Computed values

SbIn2Bi3 (space group P-6m2) was studied in DFT-PBEsol, where its density of states within about 0.4 eV of the Fermi level equals 0.558 states/eV per atom.
Within DFT-r2SCAN, the (100) surface plane of LaCuOSe (space group P4/nmm) (4.0 Å film) is found to have an ionization energy of 4.04 eV.
Within AM05, the (010) surface of Ga3As2Sb (space group Imm2) (18.8 Å film) is found to have an electron affinity of 4.06 eV.
Within WC, oxygen-site nitrogen (N_O) in Cu2CaO2 (space group I4_1/amd) (25% N) (remark: doubtful: the moment doesn't fit the electron count, so bands are partly filled on this k-mesh) is found to have a net spin moment of the cell of 0.869 μB and a largest spin moment on one atom of 0.147 μB.
Within DFT-PBE, the (001) surface plane of AlPO4 (space group P2_1) (9.0 Å film) is found to have a calculated smallest direct gap of 3.825 eV.
The (110) surface plane of GaSb (8.6 Å film) was studied in PBE0@PBE, where its calculated band gap equals 1.77 eV. In experiments on bulk GaSb (sphalerite, F-43m), the band gap is 0.7 eV.
Within DFT-PBEsol, zirconium-site tantalum (Ta_Zr) in ZrPt3Si4 (space group Pm) (under -3% of biaxial strain in the (001) plane (on the ordered crystal's own axes), 1 in 4) is found to have a density of states within about 0.4 eV of the Fermi level of 0.449 states/eV per atom.
BaCoNiAs2 (space group I-4m2) was studied in PET-OMat-S (machine-learned potential) (remark: without LO-TO splitting), where its top optical phonon equals 247 cm-1.